Computed values

| compound | space group | case | theory | result |
|---|---|---|---|---|
| Co8SiGe | P4/m | - | PET-OMat-S (machine-learned potential) | shear modulus (Hill average) 79.48 GPa; Young's modulus (Hill average) 206.8 GPa; highest zone-centre vibration of the computed cell 301.0 cm⁻¹; energy of mixing from Co4Si and Co4Ge in the I4/m structure 0.618 meV/atom; Poisson's ratio (Hill average) 0.301; longitudinal speed of sound in a polycrystal 5.667 km/s |
| Zn2CdSTe2 | I-4m2, no. 119 | +1.5% [001] uniaxial strain | TASK | computed smallest direct gap 2.020 eV |